First-principles data

PET-OMat-S (machine-learned potential) predicts that Cu5Ta (No. 189) (remark: without LO-TO splitting) has a maximum zone-center phonon frequency (no LO-TO splitting) of 224 cm-1.

MACE-MPA-0 (machine-learned potential) predicts that MgZn4Se2Te3 (R3m) (remark: without LO-TO splitting) has a maximum zone-center phonon frequency (no LO-TO splitting) of 270 cm-1.

rev-vdW-DF2 gives In2SeS (P-6m2) (remark: without LO-TO splitting) a maximum zone-center phonon frequency (no LO-TO splitting) of 269 cm-1.

PET-OMat-S (machine-learned potential) predicts that CuSr2O2ClI (No. 107) (remark: without LO-TO splitting) has a maximum zone-center phonon frequency (no LO-TO splitting) of 456 cm-1.